Simulation summary

Calculations on Be on Al's site next to a vacancy of Al in wurtzite AlN in P63mc (charge -1, spin 3/2, about Cs symmetry, nucleus: N with 3 Al at 1.85 to 1.86 Å, 3.47 Å from the atom with the most spin, mean of 2 alike) with HSE06 (remark: a state with opposed spins is lower; the ground state is unsure) yield an isotropic hyperfine parameter A<sub>iso</sub> of ¹⁴N of 10.3 MHz, an axial part b of the ¹⁴N hyperfine interaction (A∥ = a<sub>iso</sub> + 2b) of 8.47 MHz, an e²Qq/h (¹⁴N) of 3.53 MHz, a nuclear quadrupole coupling asymmetry η of 0.04, a spin-up minus spin-down electron count in the atom's Voronoi cell of 0.547 electrons and a PAW-sphere s spin population of the atom of 0.018 electrons.